tetragonal IrCo5Ni (I4mm, tetragonal), (100) surface, 6.3-Å-thick slab
functional: BLYP
work function Φ: 3.78 eV

rhombohedral Ba2Pt2Al (R-3m, rhombohedral), (10-10) surface, 5.0-Å-thick slab
functional: GGA-PBEsol
remark: doubtful: the cells may differ in a second way, such as a distortion that only some of them made, so their differences needn't come from the stated change
work function Φ: 2.68 eV

VIr2 (I41/amd), (001) surface, 5.8 Å film
functional: r²SCAN
work function Φ: 5.10 eV

tetragonal SrPt2Zn4 (P42/mnm, tetragonal), (100) surface, 11.5-Å-thick slab
functional: r2SCAN+SOC
work function Φ: 4.02 eV

rhombohedral Ba2AgCu (R3m, rhombohedral), (11-20) surface, 9.2-Å-thick slab
functional: SG4
work function Φ: 2.43 eV

Ta3WMo2 (P4/mmm), (101) surface, 9.1 Å film
functional: r²SCAN
work function Φ: 3.81 eV

trigonal Ca2NiC2 (P-3m1, trigonal), (010) surface, 4.4-Å-thick slab
functional: GGA-PBEsol
work function Φ: 2.96 eV

InAuZrTe3 (Cmcm), (010) surface, 7.5 Å film
functional: GGA-PBEsol
work function Φ: 4.05 eV

Fe2CoPd3 (P4/mmm), (101) surface, 10.3 Å film
functional: r²SCAN
work function Φ: 4.32 eV

Ta2MoO6 (P42/mnm), (001) surface, 17.0 Å film
functional: GGA-PBEsol
work function Φ: 3.69 eV

rhombohedral Nb3C2 (R-3c, rhombohedral), (0001) surface, 15.0-Å-thick slab
functional: r²SCAN
work function Φ: 4.75 eV

orthorhombic Mn2ZrWO8 (Cmmm, orthorhombic), (100) surface, 9.7-Å-thick slab
functional: GGA-PBEsol
remark: not the ground state
work function Φ: 5.52 eV

tetragonal V3Cr2Ru (P4/mmm, tetragonal), (101) surface, 8.3-Å-thick slab
functional: HSEsol
work function Φ: 3.90 eV

Hf2NbTe2 (I4/mmm), sheet, 1 layer
functional: rev-vdW-DF2
work function Φ: 4.13 eV

Hf4VN4 (I4/m), (110) surface, 19.5 Å film
functional: r²SCAN
work function Φ: 2.84 eV

TaMo2C, (11-20) film, about 8 Å thick (on the ordered crystal's own axes), with V for the outermost Mo
functional: HSE06
remark: doubtful
work function Φ: 3.64 eV

hexagonal Mg2Ge (P-62m, hexagonal), (10-10) surface, 12.3-Å-thick slab
functional: r2SCAN+SOC
work function Φ: 3.59 eV

IrCo5 (P-62m), (10-10) surface, 15.1 Å film
functional: r²SCAN
work function Φ: 4.43 eV

Mo2SSe2Te, Se-site As (AsSe) (site 2 of 2) in a sheet, 1 out of 12
functional: HSE06
remark: doubtful
work function Φ: 5.03 eV

hexagonal Ta2MoN3 (P-6m2, hexagonal), (11-20) surface, 7.3-Å-thick slab
functional: r²SCAN
work function Φ: 4.57 eV

tetragonal Ag4Cu3 (I4mm, tetragonal), (100) surface, 4.2-Å-thick slab
functional: r²SCAN
remark: doubtful
work function Φ: 4.16 eV

orthorhombic SrCuO2, (100) surface, 8.9-Å-thick slab
functional: r²SCAN
work function Φ: 2.80 eV

Rh2CoAl, (11-20) film, about 8 Å thick, with Ni for the outermost Al
functional: GGA-PBEsol
work function Φ: 4.64 eV

tetragonal Ta5Fe (P4/mmm, tetragonal), (101) surface, 9.1-Å-thick slab
functional: HSE06
remark: doubtful
work function Φ: 3.61 eV